Calculated properties

Formula & Symmetry & Theory & E_form [eV per atom] \\
\hline
C3Hf4 & R-3m & DFT (PBEsol) & -0.88 \\
Ni3O8SbZn2 & R-3m & r2SCAN meta-GGA & -1.44 \\
Ca7Hf12HgO32 & Cm & r2SCAN meta-GGA & -3.50 \\
BaHLa3O12Sc4 & Pm & HSE06 hybrid DFT & -3.38 \\